Relaxed structures from a DFT study of F on As's site in free-standing monolayer arsenene (buckled honeycomb)

They can include metastable forms and reference structures, such as a clean host or a free molecule. Learned potentials proposed many of the starting structures, and made any amorphous part.

A slab (As71F, charge -2), relaxed in HSE06:
72
Lattice="21.3954 0 0 -10.6977 18.5289 0 0 0 17" pbc="T T F"
As -6.784 18.465 7.334
As 10.358 18.48 7.37
As -8.919 15.514 7.527
As -1.783 9.197 7.649
As 1.78 9.225 7.63
As 5.347 9.201 7.631
As -3.575 12.33 7.613
As 7.141 12.335 7.609
As -7.132 12.371 7.643
As -0.013 12.356 7.576
As 3.578 12.358 7.574
As 10.698 12.372 7.642
As -5.379 15.491 7.633
As -1.816 15.488 7.646
As 1.784 15.465 7.637
As 8.943 15.496 7.647
As 16.027 9.25 7.736
As 8.935 9.252 7.719
As 5.383 15.491 7.659
As 10.69 0.041 7.766
As 14.277 0.042 7.781
As 7.128 0.093 7.796
As 17.833 0.096 7.829
As 0.034 6.086 7.807
As 3.526 6.09 7.789
As 7.16 6.136 7.813
As 17.801 6.134 7.846
As 12.482 9.236 7.756
As -1.778 3.11 7.915
As 5.339 3.112 7.877
As 8.939 3.077 7.892
As 12.484 3.105 7.904
As 16.026 3.076 7.925
As 10.715 6.172 7.873
As 14.251 6.171 7.888
As 1.78 2.757 8.245
As 3.571 10.301 8.943
As -1.791 13.386 8.947
As 1.783 13.366 8.934
As 5.356 13.383 8.949
As 12.48 13.485 8.943
As -7.166 16.619 8.86
As 10.735 16.616 8.876
As -3.532 10.299 9.006
As -0.003 10.302 8.95
As 7.098 10.297 8.992
As -5.33 13.362 8.989
As 8.896 13.361 8.99
As -0.008 16.449 9.024
As 3.57 16.447 9.034
As -3.609 16.486 9.029
As 5.255 0.965 9.073
As 19.706 0.964 9.112
As -1.754 7.198 9.099
As 1.786 7.237 9.099
As 5.322 7.197 9.074
As 10.701 10.351 9.054
As 14.257 10.353 9.061
As 7.174 16.481 9.051
As 8.98 1.013 9.225
As 12.477 0.979 9.162
As 7.142 4.113 9.225
As 8.906 7.249 9.159
As 12.477 7.253 9.212
As 16.052 7.251 9.183
As 15.977 1.01 9.255
As -0.024 4.125 9.312
As 3.598 4.127 9.291
As 10.692 4.126 9.258
As 14.262 4.126 9.276
As 17.817 4.115 9.264
F 1.796 1.696 9.666

A slab (As71F, charge -2), relaxed in HSE06:
72
Lattice="21.3954 0 0 -10.6977 18.5289 0 0 0 17" pbc="T T F"
As 10.333 18.448 7.344
As -6.779 18.461 7.355
As -8.913 15.496 7.519
As -3.57 12.316 7.637
As -0.01 12.343 7.619
As 3.578 12.343 7.62
As 7.136 12.315 7.639
As -1.781 9.184 7.674
As 1.783 9.212 7.667
As 5.347 9.182 7.676
As -7.13 12.351 7.652
As 10.696 12.351 7.653
As -5.371 15.477 7.65
As -1.81 15.474 7.695
As 1.784 15.451 7.696
As 5.379 15.476 7.697
As 8.939 15.476 7.652
As 10.69 0.026 7.837
As 14.271 0.026 7.839
As 7.135 0.079 7.846
As 17.828 0.08 7.847
As 0.035 6.077 7.825
As 3.529 6.074 7.827
As 8.933 9.231 7.759
As 12.48 9.214 7.785
As 16.027 9.231 7.758
As -1.779 3.099 7.919
As 5.343 3.097 7.922
As 7.161 6.118 7.869
As 17.799 6.119 7.868
As 10.712 6.151 7.93
As 14.247 6.152 7.929
As 8.94 3.059 7.962
As 12.481 3.087 7.97
As 16.021 3.058 7.962
As 1.782 2.751 8.251
As 12.481 13.473 8.944
As -7.169 16.603 8.864
As 10.738 16.602 8.862
As -3.534 10.283 9.029
As -0.005 10.284 8.985
As 3.571 10.284 8.986
As 7.099 10.283 9.03
As -5.333 13.346 9.003
As 1.784 13.347 8.985
As 8.9 13.344 9.005
As -1.794 13.367 8.986
As 5.361 13.367 8.988
As 5.248 0.946 9.109
As 19.717 0.946 9.105
As -1.755 7.182 9.12
As 1.782 7.22 9.13
As 5.319 7.18 9.122
As 10.703 10.34 9.079
As 14.258 10.34 9.079
As -0.008 16.429 9.087
As 3.575 16.429 9.089
As -3.614 16.465 9.069
As 7.183 16.467 9.071
As 12.48 0.963 9.231
As 8.905 7.236 9.212
As 16.055 7.237 9.211
As 8.974 0.994 9.293
As 15.986 0.995 9.295
As -0.027 4.11 9.321
As 3.59 4.107 9.322
As 7.137 4.097 9.285
As 10.693 4.112 9.326
As 14.269 4.112 9.325
As 17.823 4.098 9.283
As 12.48 7.241 9.255
F 1.775 1.671 9.656

A slab (As71F, charge +1, net moment 1 μB), relaxed in r2SCAN+rVV10:
72
Lattice="21.371 0 0 -10.6855 18.5078 0 0 0 17" pbc="T T F"
As 12.457 3.09 7.327
As -0.035 18.494 7.338
As 3.581 18.493 7.347
As 8.879 3.086 7.375
As 16.035 3.083 7.383
As -3.549 6.153 7.442
As 7.091 6.156 7.445
As 10.666 6.172 7.376
As 14.246 6.17 7.374
As 8.886 9.25 7.416
As 16.025 9.247 7.4
As -1.776 9.252 7.442
As 12.455 9.251 7.398
As -0.01 12.34 7.425
As 3.558 12.34 7.439
As 10.674 12.33 7.439
As 14.234 12.33 7.425
As -3.578 12.352 7.41
As 7.121 12.354 7.438
As -5.359 15.437 7.438
As -1.809 15.426 7.396
As 1.774 15.416 7.382
As 5.355 15.425 7.421
As -7.093 18.434 7.408
As 10.627 18.431 7.417
As -3.631 18.495 7.419
As 7.175 18.492 7.44
As 5.284 3.096 7.54
As 1.773 9.245 7.497
As 5.321 9.255 7.457
As 8.899 15.436 7.463
As 12.454 15.407 7.453
As -1.742 3.093 7.55
As 0.036 6.146 7.56
As 3.508 6.148 7.561
As 1.77 2.808 8.2
As 8.893 1.035 8.747
As 12.456 1.036 8.697
As 10.686 4.102 8.729
As 14.226 4.104 8.731
As -0.012 16.468 8.745
As 16.019 1.036 8.761
As 7.149 4.099 8.824
As 17.764 4.101 8.831
As -1.808 7.207 8.847
As 8.901 7.187 8.784
As 12.457 7.183 8.752
As 16.013 7.19 8.776
As -3.584 10.286 8.788
As -0.023 10.303 8.833
As 3.562 10.302 8.844
As 7.127 10.283 8.811
As 10.677 10.26 8.793
As 14.24 10.261 8.782
As 12.46 13.346 8.819
As -5.364 13.36 8.805
As -1.802 13.381 8.787
As 1.768 13.386 8.793
As 5.341 13.38 8.813
As 8.91 13.359 8.831
As -7.168 16.483 8.839
As -3.583 16.46 8.808
As 3.55 16.468 8.758
As 7.125 16.461 8.835
As 5.245 1 8.855
As 19.67 1.001 8.871
As 1.771 7.233 8.941
As 5.35 7.204 8.854
As 10.715 16.484 8.853
As -0.108 4.186 9.058
As 3.652 4.184 9.054
F 1.773 1.811 9.673

A slab (As71F, charge +1, net moment 1 μB), relaxed in rev-vdW-DF2:
72
Lattice="21.5585 0 0 -10.7793 18.6702 0 0 0 17" pbc="T T F"
As 8.965 3.106 7.3
As 12.575 3.115 7.255
As 16.186 3.106 7.297
As -3.57 6.195 7.334
As 7.162 6.195 7.335
As 10.771 6.215 7.288
As 14.38 6.215 7.287
As -1.791 9.338 7.299
As 1.796 9.331 7.333
As 5.383 9.337 7.299
As 8.977 9.318 7.287
As 12.575 9.32 7.297
As 16.174 9.319 7.287
As 10.785 12.431 7.328
As 14.366 12.431 7.329
As -3.612 12.47 7.29
As -0.01 12.461 7.276
As 3.602 12.46 7.275
As 7.205 12.469 7.288
As -1.83 15.577 7.297
As 1.796 15.564 7.26
As 5.422 15.577 7.294
As -0.036 18.659 7.259
As 3.628 18.659 7.257
As 0.045 6.199 7.433
As 3.548 6.199 7.434
As 12.575 15.523 7.394
As -5.416 15.588 7.361
As 9.008 15.588 7.359
As -10.728 18.594 7.36
As -7.238 18.594 7.361
As -3.69 18.664 7.36
As 7.283 18.664 7.358
As -1.732 3.113 7.469
As 5.324 3.113 7.47
As 1.796 2.846 8.203
As 12.576 1.034 8.64
As 8.965 1.036 8.7
As 16.186 1.036 8.697
As 10.786 4.133 8.678
As 14.366 4.133 8.677
As 8.98 7.247 8.7
As 12.576 7.241 8.688
As 16.171 7.247 8.699
As -1.809 7.277 8.741
As 5.401 7.277 8.742
As 10.771 10.336 8.702
As 14.38 10.336 8.702
As -3.603 10.374 8.686
As -0.011 10.396 8.7
As 3.604 10.397 8.699
As 7.195 10.374 8.685
As -5.404 13.468 8.73
As -1.809 13.492 8.686
As 1.796 13.496 8.667
As 5.402 13.492 8.684
As 8.996 13.468 8.728
As -0.003 16.601 8.671
As 3.596 16.601 8.669
As 5.247 1 8.82
As 19.903 1 8.819
As 7.216 4.13 8.763
As 17.935 4.13 8.761
As 1.796 7.315 8.822
As 12.575 13.428 8.761
As -7.232 16.612 8.809
As -3.614 16.598 8.756
As 7.206 16.597 8.753
As 10.824 16.611 8.808
As -0.118 4.259 9.003
As 3.711 4.259 9.004
F 1.796 1.91 9.745

A slab (As71F), relaxed in rev-vdW-DF2:
72
Lattice="21.5585 0 0 -10.7793 18.6702 0 0 0 17" pbc="T T F"
As 12.574 3.1 7.346
As 10.757 6.183 7.35
As 5.378 9.341 7.347
As 8.963 9.28 7.306
As 12.576 9.278 7.302
As 16.187 9.283 7.309
As 10.781 12.379 7.284
As 14.369 12.383 7.286
As -3.614 12.463 7.273
As -0.008 12.489 7.293
As 3.602 12.487 7.291
As 7.206 12.46 7.268
As 12.575 15.432 7.312
As -5.429 15.579 7.309
As -1.841 15.616 7.32
As 1.799 15.608 7.314
As 5.438 15.617 7.317
As 9.022 15.575 7.306
As 10.71 0.012 7.366
As 14.442 0.014 7.364
As 8.912 3.101 7.406
As 16.237 3.103 7.404
As 14.394 6.184 7.35
As -1.788 9.344 7.351
As 1.794 9.352 7.417
As -10.427 18.626 7.406
As -7.532 18.628 7.407
As 6.957 0.04 7.455
As 18.198 0.045 7.451
As -3.535 6.176 7.453
As 7.126 6.173 7.453
As 0.056 6.241 7.631
As 3.535 6.241 7.631
As -1.632 3.15 7.665
As 5.225 3.146 7.666
As 1.798 3.066 8.304
As 12.576 1.035 8.736
As 12.575 7.223 8.72
As 10.769 10.316 8.684
As 14.38 10.319 8.686
As -3.612 10.4 8.691
As -0.023 10.45 8.735
As 3.614 10.447 8.733
As 7.203 10.397 8.687
As 12.573 13.372 8.705
As -5.421 13.473 8.673
As -1.829 13.514 8.674
As 1.799 13.522 8.683
As 5.423 13.514 8.67
As 9.011 13.47 8.669
As -7.268 16.547 8.722
As 10.859 16.546 8.719
As -0.02 16.601 8.728
As 3.618 16.603 8.727
As 7.262 16.59 8.749
As 8.883 1.032 8.789
As 16.271 1.034 8.785
As 10.769 4.118 8.754
As 14.38 4.118 8.753
As 8.976 7.241 8.754
As 16.173 7.242 8.756
As -3.666 16.587 8.754
As 5.066 0.977 8.916
As 20.091 0.978 8.91
As 7.184 4.122 8.896
As 17.966 4.124 8.894
As -1.822 7.344 8.852
As 5.413 7.343 8.851
As 1.795 7.407 8.981
As -0.108 4.347 9.252
As 3.703 4.347 9.251
F 1.801 1.94 9.732

A slab (As71F, charge -1, net moment 1 μB), relaxed in rev-vdW-DF2:
72
Lattice="21.5585 0 0 -10.7793 18.6702 0 0 0 17" pbc="T T F"
As -0.009 12.44 7.336
As 3.605 12.441 7.339
As 1.797 15.571 7.333
As 3.648 0.004 7.358
As 10.752 0.022 7.412
As 14.399 0.022 7.413
As 21.509 0.01 7.368
As -1.791 9.289 7.424
As 5.385 9.29 7.429
As -3.612 12.436 7.376
As 7.206 12.437 7.382
As 10.784 12.448 7.429
As 14.367 12.447 7.426
As -8.984 15.59 7.399
As -5.426 15.583 7.425
As -1.834 15.588 7.368
As 5.429 15.589 7.373
As 9.02 15.585 7.43
As 7.115 0.057 7.513
As 18.037 0.057 7.516
As 8.972 3.109 7.538
As 12.575 3.125 7.491
As 16.179 3.109 7.536
As 10.779 6.218 7.527
As 14.371 6.218 7.525
As 1.797 9.289 7.452
As 8.99 9.317 7.463
As 12.575 9.316 7.476
As 16.16 9.317 7.458
As 0.047 6.152 7.643
As 3.546 6.154 7.644
As 7.181 6.188 7.56
As 17.97 6.187 7.555
As -1.74 3.135 7.689
As 5.332 3.136 7.689
As 1.797 2.85 8.192
As -1.8 13.492 8.731
As 1.796 13.487 8.709
As 5.393 13.493 8.736
As -0.001 16.583 8.746
As 3.594 16.584 8.748
As 12.576 1.007 8.813
As -3.578 10.38 8.795
As -0.007 10.397 8.776
As 3.599 10.397 8.779
As 7.171 10.381 8.802
As 10.78 10.39 8.842
As 14.373 10.389 8.839
As -5.381 13.472 8.799
As 8.975 13.474 8.804
As 12.577 13.519 8.802
As -3.617 16.596 8.812
As 7.211 16.598 8.818
As -7.219 16.675 8.785
As 10.814 16.676 8.79
As 5.276 0.981 8.941
As 9.003 1.015 8.887
As 16.148 1.016 8.888
As 19.874 0.983 8.946
As 10.785 4.136 8.909
As 14.366 4.136 8.908
As -1.794 7.277 8.909
As 5.386 7.277 8.913
As 8.984 7.277 8.905
As 12.576 7.27 8.905
As 16.168 7.277 8.9
As 7.215 4.135 8.987
As 17.935 4.137 8.984
As 1.796 7.314 8.986
As -0.07 4.203 9.209
As 3.662 4.203 9.209
F 1.799 1.79 9.667

A slab (As71F, charge -2), relaxed in r2SCAN+rVV10:
72
Lattice="21.371 0 0 -10.6855 18.5078 0 0 0 17" pbc="T T F"
As -0.072 0.134 7.305
As 3.631 0.136 7.306
As 10.686 0.021 7.405
As 14.248 0.022 7.408
As 7.145 0.051 7.436
As 17.788 0.053 7.441
As 5.339 9.2 7.444
As -3.581 12.336 7.441
As -0.004 12.298 7.386
As 3.565 12.299 7.381
As 7.142 12.335 7.43
As -1.799 15.423 7.381
As 1.782 15.412 7.355
As 5.361 15.425 7.38
As -8.904 15.521 7.394
As -5.389 15.492 7.426
As 8.951 15.492 7.423
As 8.936 3.099 7.506
As 12.468 3.112 7.502
As 15.998 3.099 7.516
As 7.139 6.15 7.534
As -1.78 9.201 7.458
As 1.779 9.156 7.462
As 8.924 9.267 7.504
As 12.468 9.275 7.539
As 16.01 9.267 7.519
As -7.134 12.385 7.486
As 10.696 12.385 7.48
As -1.792 3.116 7.569
As 5.355 3.116 7.56
As 0.041 6.017 7.575
As 3.517 6.016 7.566
As 10.695 6.188 7.552
As 14.241 6.189 7.56
As 17.794 6.15 7.55
As 1.783 2.254 8.025
As 1.782 13.355 8.722
As 5.33 13.366 8.746
As 0.005 16.44 8.725
As 3.558 16.439 8.726
As -7.159 16.64 8.726
As 10.72 16.638 8.725
As 5.332 1.002 8.795
As 8.949 1.014 8.825
As 12.466 1.002 8.791
As 15.983 1.013 8.831
As 19.603 1 8.8
As -3.539 10.291 8.826
As 0.007 10.259 8.784
As 3.557 10.259 8.777
As 7.101 10.288 8.811
As -5.335 13.417 8.814
As -1.766 13.367 8.752
As 8.895 13.413 8.807
As 12.465 13.488 8.812
As -3.562 16.477 8.758
As 7.124 16.475 8.758
As 7.16 4.096 8.901
As 10.695 4.109 8.889
As 14.236 4.108 8.896
As 17.773 4.094 8.913
As -1.744 7.149 8.865
As 1.782 7.139 8.903
As 5.307 7.147 8.851
As 8.901 7.224 8.893
As 12.465 7.229 8.92
As 16.031 7.224 8.907
As 10.684 10.342 8.871
As 14.246 10.343 8.878
As -0.048 4.013 9.02
As 3.613 4.014 9.012
F 1.784 1.637 9.695

A slab (As71F, charge -2), relaxed in rev-vdW-DF2:
72
Lattice="21.5585 0 0 -10.7793 18.6702 0 0 0 17" pbc="T T F"
As 3.683 0.132 7.286
As 21.469 0.127 7.276
As -0.008 12.404 7.275
As 3.601 12.404 7.272
As -1.822 15.565 7.32
As 1.796 15.552 7.268
As 5.415 15.565 7.31
As 10.775 0.027 7.369
As 14.375 0.027 7.362
As 7.203 0.054 7.43
As 17.952 0.055 7.416
As 1.797 9.225 7.352
As -1.799 9.273 7.355
As 5.393 9.27 7.358
As -3.622 12.443 7.361
As 7.215 12.44 7.356
As -7.2 12.491 7.44
As 10.794 12.49 7.438
As -5.442 15.638 7.397
As 9.036 15.635 7.387
As -8.981 15.661 7.371
As -1.807 3.128 7.537
As 5.405 3.127 7.548
As 9.019 3.122 7.505
As 12.575 3.142 7.496
As 16.133 3.122 7.491
As 3.551 6.049 7.505
As 0.044 6.051 7.5
As 7.207 6.19 7.504
As 10.791 6.235 7.549
As 14.359 6.236 7.542
As 17.946 6.19 7.493
As 9.009 9.338 7.462
As 12.576 9.345 7.511
As 16.143 9.339 7.458
As 1.799 2.266 8.029
As 1.797 13.463 8.636
As 0.009 10.345 8.691
As 3.585 10.346 8.692
As -1.777 13.472 8.686
As 5.371 13.474 8.679
As 0.01 16.571 8.685
As 3.586 16.572 8.678
As 7.181 16.61 8.739
As -7.222 16.784 8.734
As 10.812 16.782 8.727
As 5.381 1.004 8.822
As 9.037 1.015 8.838
As 12.578 0.998 8.781
As 16.117 1.015 8.825
As 19.772 1.004 8.81
As -1.751 7.211 8.803
As 1.796 7.206 8.838
As 5.343 7.21 8.81
As -3.561 10.377 8.762
As 7.154 10.377 8.763
As -5.377 13.522 8.785
As 8.969 13.522 8.779
As 12.576 13.6 8.799
As -3.587 16.609 8.752
As 7.218 4.13 8.913
As 10.79 4.141 8.915
As 14.367 4.141 8.908
As 17.935 4.129 8.899
As 8.971 7.289 8.892
As 12.578 7.294 8.932
As 16.182 7.288 8.884
As 10.775 10.432 8.857
As 14.378 10.431 8.856
As 3.644 4.049 9.01
As -0.052 4.052 9.005
F 1.793 1.644 9.732
